Computed values

- F1 O3 Tc1 in P21/c: r²SCAN+rVV10 mean Bader charge (Tc) 2.70 e, mean Bader charge (O) -0.68 e, mean Bader charge (F) -0.66 e